Calculated properties

An O atom (bonded to 2 In, 1 Ga and 1 Zn; 2.69 Å from the defect) at interstitial H (charge +1; as a hydroxyl; nearest metals In at 2.7 Å, Zn at 2.7 Å, Zn at 2.8 Å, In at 2.8 Å and In at 2.9 Å) in amorphous indium gallium zinc oxide with an atomic ratio of In:Ga:Zn = 4:1:1 was studied in DFT (r2SCAN) (remark: not checked against measurements; a learned potential made the glass; without the cell's charged background, about 0.2 eV higher per unit of positive charge; with the core hole its sign may differ), where its initial-state chemical shift of the O 1s binding energy from its mean in the defect-free film equals 0.41 eV and its initial-state contribution to the O 1s binding energy shift, referenced to the same atom with no defect present equals 0.09 eV.
Within DFT (r2SCAN), an O atom (bonded to 2 Ga and 1 Zn; 2.87 Å from the defect) at interstitial H (charge +1; as a hydroxyl; nearest metals Ga at 2.3 Å, Zn at 2.6 Å, Zn at 2.6 Å, Ga at 3.1 Å and Zn at 3.1 Å) in amorphous gallium zinc oxide with an atomic Ga:Zn ratio of 2:1 (remark: such values missed their lab check; a learned potential made the glass; the sign means little, as η is near 1) is found to have a C_Q(¹⁷O) of 4.85 MHz and an electric-field-gradient (EFG) asymmetry η of 0.91.
Within LAK on r2SCAN geometries, a Zn atom (bonded to 4 O; 4.00 Å from the defect) at interstitial H (charge +1; as a hydroxyl; nearest metals In at 2.6 Å, In at 2.7 Å, In at 2.8 Å, In at 2.9 Å and Ga at 3.1 Å) in amorphous In-Ga-Zn oxide (In:Ga:Zn = 4:2:3) (remark: such values missed their lab check; a learned potential made the glass) is found to have a nuclear quadrupole coupling constant C_Q of ⁶⁷Zn of 32.6 MHz.
A Ca-for-Ga substitution adjacent to a missing Ga atom (Ca_Ga–v_Ga) in wurtzite gallium(III) nitride (total spin moment of 1 μB in the +1 charge state and 0 μB in the 0 charge state) was studied in DFT (r2SCAN) (remark: the same atoms are lower as another defect; such energies were too low in their lab check), where its E_em^vert (e⁻ capture, initial q = +1) equals 1.39 eV, its vertical photoionization energy for electron emission from charge state 0 equals 2.29 eV, its vertical emission energy for recombination of a valence band hole with the defect in charge state 0 equals 0.08 eV and its vertical optical transition energy for hole ionization at q = +1 equals 0.97 eV.
The band of the W-F stretch of F bonded to W (one mode per cell) at the reacting site after the step WF6 → WF5* + F* on adsorbate-free Mo(110) (in-plane cell area of 1.1 nm²) was studied in rev-vdW-DF2 (remark: such values missed their lab check in r2SCAN+rVV10; the product may have lower forms), where its harmonic frequency equals 594 cm⁻¹.
Within DFT (r2SCAN), the Ni_Cu–S_Cu defect pair in Cu (copper) in Fm-3m, no. 225 (4.40 Å pair in a 108-site cell, parent sites 4.37 Å apart, 2 host atoms common to both first shells) is found to have a local magnetic moment on Ni of 0.00 Bohr magnetons and a local magnetic moment on S of 0.00 Bohr magnetons.
The reaction NH3(g) → NH2* + H* (dissociative adsorption; NH2 goes to the In adatom and H to the N rest atom) at an adatom and the nearest rest atom (bare In and bare N) on InN(000-1)-(2×2)-In_ad, clean surface (A = 1.30 nm² per surface cell) was studied in rev-vdW-DF2//r2SCAN+rVV10 (remark: r2SCAN+rVV10 missed its lab check on barriers), where its ΔE‡ (from the adsorbed state) equals 0.12 eV, its transition-state energy relative to the separated reactants equals -0.89 eV and its E_a,rev equals 1.28 eV.
The etch step (*Si)SiF3 → *SiF + SiF2(g) (SiF2 leaving; once the site has reacted with 2 HF) on H-covered Si(110) with one adatom bound to each topmost Si (simulation cell of 1.25 nm²) was studied in HSE06-D3(BJ)//r2SCAN+rVV10 with a CCSD(T) cluster correction (remark: r2SCAN+rVV10 missed its lab check on barriers; a lower path may exist; may include the relief of strain in an etched pit), where its reverse barrier from the adsorbed products equals 1.35 eV.
an Al atom dissolved interstitially in amorphous Al2SiO5 (0 charge state, average over supercells) was studied in DFT (r2SCAN) (remark: a learned potential made the glass; charge or spin leaves the guest in some cells), where its Bader charge of Al at the start of migration equals 2.35 e and its E_strain(IS) of the amorphous host, migration equals 10.31 eV.
The reaction Ti* + 4 F* + 2 SiH4(g) → Ti vacancy + TiH2F2(g) + 2 SiH3F(g) at a top Ti atom (originally bonded to 4 O and 2 F) on (101) facet of anatase TiO2, fluorinated with 10.3 F per nm² (surface area of 1.16 nm² per cell) was studied in HSE06-D3(BJ)//r2SCAN+rVV10 (remark: r2SCAN+rVV10 missed its lab check on which materials etch), where its net reaction energy per atom removed equals 5.50 eV.
Within HISS, F occupying the oxygen site in amorphous 3:1:2 In-Ga-Zn oxide (oxygen position formerly bound to four indium atoms at 2.08, 2.16, 2.20 and 2.28 Å, Fermi level at the bottom of the conduction band, relative to half a molecule each of F2 and O2) (remark: a learned potential made the glass; not checked against measurements; one site in one model) is found to have a formation energy in charge state +1 of -0.44 eV.
A Ga atom (bonded to 4 O; 3.43 Å from the defect) at an O vacancy holding two H (charge +2; as one H on metal and a hydroxyl; the missing O was bonded to 1 In, 2 Ga and 1 Zn; nearest metals Ga at 1.8 Å, Ga at 2.3 Å, In at 2.4 Å, Zn at 2.8 Å and Ga at 3.4 Å) in amorphous In-Ga-Zn oxide (In:Ga:Zn = 2:3:1) was studied in HSE06 on r2SCAN geometries (remark: such values missed their lab check; a learned potential made the glass), where its nuclear quadrupole coupling constant C_Q of ⁷¹Ga equals -13.5 MHz.
Interstitial B (B_i) diffusion in AlTa2C in P63/mmc, no. 194 (B replacing C at rest, the C atom expelled, fastest in-plane direction of (001), 1 bar B2H6 + 1 bar H2, ideal dilute solution, no compound phase) was studied in r2SCAN+rVV10 + harmonic transition-state theory on rescaled r2SCAN geometries and vibrations (remark: not checked against measurements; the lowest interstitial has a host atom off its site, which may take a high barrier to reach; in the undisturbed crystal it would dissolve less, bind to vacancies more strongly and perhaps move faster; reaching this path from the most stable site may cost more), where its log₁₀ of the permeability Φ (atoms m⁻¹ s⁻¹) at 100 °C equals -1.5.
Within HSE06 ΔSCF, an O atom (bonded to 4 Hf at 2.08 to 2.27 Å; 2.6 Å from the defect's centre; 2.5 Å into the monoclinic HfO2 from the interface) at an O vacancy (charge +2; 3.4 Å into the monoclinic HfO2 from the interface) in a stack of monoclinic HfO2(001) film on an amorphous SiO2 substrate (remark: atoms' shifts narrowly missed their lab check; one small model of the interface; atoms move off their sites; the defect has rebonded away from its first site) is found to have a defect-induced shift in the O 1s binding energy of the same atom of 0.56 eV.
Within r2SCAN+rVV10, the band of the O-H stretch of weakly hydrogen-bonded OH bonded to Zr (one mode per cell) at the reacting site after the step O-HfCl3* + H2O → O-HfCl2(OH)* + HCl (earlier: HfCl4 binds at O-H and loses Cl as HCl) on hydroxylated m-ZrO2(-111) with 4.5 bridging OH/nm² (in-plane cell area of 1.3 nm²) (remark: the product may have lower forms) is found to have an average bond length for the stretching mode of 0.964 Å, a k_∥ (Cartesian, interatomic, along the bond) of 48.3 eV/Å² and a H-bond contact distance between H and O of 2.29 Å.
Within DFT (r2SCAN), cleavage on the (001) plane of IrSi in Pnma (MnP-type structure, axes b < a < c) (remark: this method missed its lab check; r2SCAN probably overstates the clean faces' magnetism; leaves out plastic flow and lattice trapping) is found to have a lowest mode-I Griffith critical stress intensity K_G among all crack-front directions of 1.07 MPa m^0.5 and an ideally brittle (Griffith) mode I toughness, maximised over crack front orientation of 1.21 MPa m^0.5.